Simulation summary

orthorhombic Ba2La2NaAgS6 in Amm2, orthorhombic | HSE06 (remark: doubtful: the cell and its end members may not have kept one structure) | energy of mixing from BaLaAgS3 and BaLaNaS3 in the Cmcm structure -0.356 meV/atom